thermal Rh ALD on Rh(100) using Rh(EtCp)(chd) and NH3, doses: 10 Pa for 2 s then 100 Pa for 10 s, with 5 s purges, chd: 1,3-cyclohexadiene
functional: a mean-field microkinetic model on r2SCAN+rVV10//rev-vdW-DF2 (worse than guessing on published processes)
remark: this model missed its lab check; the model has no sink for the precursor's carbon, so any that stays limits growth; saturation is unsure, as dense layers rebuild the surface; no growth of Rh, with solid C favoured; that may be false, as this functional puts deposition too far uphill
net Rh GPC at 100 °C: 0.00 atoms/nm²
net Rh GPC at 200 °C: 0.00 atoms/nm²
net Rh GPC at 300 °C: 0.00 atoms/nm²
net Rh GPC at 400 °C: 0.035 atoms/nm²